Calculated properties

DFT (PBE) run on ZrPtSb2Cl2 (P2/m) finished: calculated band gap = 0.00 eV
GW (G₀W₀@PBE) run on cesium iodide (Fm-3m) finished: calculated band gap = 5.98 eV; vs experimental value: CsI (Pm-3m): band gap = 6.37 eV
DFT-LDA run on Cu3S2 (P4mm) finished: calculated band gap = 0.00 eV
PBE0@PBE run on Mg2STe (P3m1), +2% biaxial strain in the (11-20) plane, other dimensions held finished: calculated band gap = 2.86 eV
HSE06@PBE run on indium monoselenide, 2D sheet, biaxial in-plane strain ε = +1% finished: calculated band gap = 2.37 eV
DFT (PBE) run on Zn2SnGeO6 (R3) finished: calculated band gap = 1.15 eV
GW (G₀W₀@PBE) run on ordered NaBr0.75Cl0.25 (Pm-3m) finished: calculated band gap = 7.03 eV
hybrid DFT (HSE06) run on lanthanum oxytelluride (I4/mmm), biaxially strained by +1% in the (001) plane finished: calculated band gap = 2.83 eV